Computed values

At the r2SCAN level, orthorhombic HoRuSi(101) surface (Pnma, orthorhombic) (terminated by Ho over HoSi) shows an isotropic surface stress f (tensile positive) of 1.9 N/m.
According to r2SCAN with HSE06 band edges, Cl_O in triclinic K₄SnO₄ (P-1, triclinic) (site 2i at 0.13 0.66 0.58) has an E_ZPL (hole capture, initial charge 0) of 3.00 eV, a lattice reorganization energy λ (h⁺ capture, initial q = 0) of 1.71 eV, a mean phonon energy of the q → q + 1 hole-capture transition with q = 0 of 34 meV, a lower bound on the HR factor for hole capture at charge 0 of 50.4, a classical barrier for nonradiative hole capture in charge state 0 of 0.25 eV and a free-to-bound emission peak (radiative hole capture, initial q = 0) of 1.29 eV.
At the HSE06 level, v_Ge in kesterite-type Ag₂ZnGeS₄ (remark: further charges may be stable) shows a (+2/0) thermodynamic transition level above the valence band edge of 0.91 eV, a (+2/0) thermodynamic transition level below the conduction band edge of 1.24 eV, a (0/−2) thermodynamic transition level above the valence band edge of 1.66 eV and a (0/−2) thermodynamic transition level below the conduction band edge of 0.50 eV.
According to HSE06, monoclinic Bi₁₄Mo₅O₃₆(100) surface (C2, monoclinic) (terminated by O over Bi, O and MoO₂, from the bulk band edges) has an IP of 7.11 eV.
At the HSE06 level, a disordered solid solution of Mg₀.₀₆₇Zn₀.₉₃₃O (P6₃mc, hexagonal) shows a calculated bandgap energy of 2.68 eV.
According to r2SCAN on a learned potential's paths, vacancy-mediated Zr self-diffusion in ω-Zr (path: the easiest that leads in all three directions) has an activation energy for migration in all three dimensions of 0.36 eV.
At the CCSD(T) embedded in RPA+ level, H migration by the interstitial mechanism in WS2 (bulk 2H, charge -1) (remark: r2SCAN's barrier changed by -0.10 eV from the smaller supercell to the larger, so it may not be converged in the cell's size; The program warned of gap_may_close; this method missed its lab check) shows a diffusion barrier in the (0 0 1) plane of 0.45 eV.
According to r2SCAN, tetragonal Ca₄ScZn₅(100) surface (P4/mmm, tetragonal) (terminated by 3 Zn (out of 5 Zn) over Ca₄Sc) has a workfunction of 3.84 eV.